At the r²SCAN+U level, V$_2$SrO$_5$ in Pmmn (temperature: 600) (remark: without scattering by spins) shows a r2SCAN+U Boltzmann-transport lattice thermal conductivity κ$_l$ along the highest-κ direction at 600 K of 5.03 W/m·K, a κ$_l$,avg (600 K, isotopically pure, BTE, r²SCAN+U) of 3.76 W/m·K, a lattice thermal conductivity along the a axis at 600 K from the Boltzmann transport equation with r2SCAN+U of 5.03 W/m·K, a κ$_{lat}$,b (600 K, BTE, r²SCAN+U) of 3.84 W/m·K and a c-axis lattice thermal conductivity at 600 K from the Boltzmann transport equation with r2SCAN+U of 2.38 W/m·K.